DFT results

Ge₈PbSi₃ (#156) was studied in BEEF-vdW, where its enthalpy of formation equals 0.14 eV per atom.
Within r2SCAN, Ti₄CrC₄ (titanium chromium carbide) (#87) is found to have an enthalpy of formation of -0.84 eV per atom.
HgIn₄SSb₄ (#160) was studied in r2SCAN, where its enthalpy of formation equals -0.24 eV per atom.
NbW3TiC5 (P3m1) was studied in r2SCAN, where its enthalpy of formation equals -0.24 eV per atom.
SrYSi₄ (strontium yttrium silicide) (#119) was studied in optB88-vdW, where its enthalpy of formation equals -0.41 eV per atom.
ZrWV₂ intermetallic (#225) was studied in HSE06 (remark: doubtful: it includes the strain energy of another functional's geometry), where its enthalpy of formation equals 0.19 eV per atom.
GaIn₃N₄ (gallium indium nitride) (#166) was studied in PBEsol, where its enthalpy of formation equals 0.09 eV per atom.
Ga₃In₃P₄Sb₂ (#8) was studied in r2SCAN, where its enthalpy of formation equals -0.30 eV per atom.
Within BEEF-vdW, AlBiIn₄P₄ (#44) (remark: doubtful: it includes the strain energy of another functional's geometry) is found to have an enthalpy of formation of -0.17 eV per atom.
Co₄GeSi₃V₄ (#215) was studied in PBEsol, where its enthalpy of formation equals -0.57 eV per atom.
Lu₂Rh₃Ge (lutetium rhodium germanide) (#166) was studied in r²SCAN+SOC, where its enthalpy of formation equals -0.96 eV per atom.
Na₂AlGaS₄ (sodium aluminum gallium sulfide) (#121) was studied in vdW-DF-C09, where its enthalpy of formation equals -1.32 eV per atom.